- AlGaP2 (space group P-4m2), 3 + 3 superlattice: PBE Debye temperature from elastic constants 473.9 K